| compound | case | functional | remark | result |
|---|---|---|---|---|
| a 6-atom Rh cluster on bare TiN(111), ending in Ti | lowest heaped or upright form | PBEsol | the slab's magnetism may be an artefact | minimum Rh–Rh distance within the cluster 2.52 angstrom; nearest-neighbor distance to a surface Ti atom 2.35 angstrom; total Bader charge of the cluster -4.34 e; net spin magnetization of the cluster by Hirshfeld partitioning 0.0 Bohr magnetons; cluster/support interaction energy with the isolated cluster kept at its adsorbed geometry (positive for attraction) 23.26 eV |
| gas-phase ion-pair formation e⁻ + WCl5(NHMe2) → WCl5⁻ + HNMe2⁺ + e⁻ | - | PBE0-D3(BJ)//ωB97X-D3(BJ) | not checked against measurements | Eth (thermochemical, 0 K) 6.06 eV |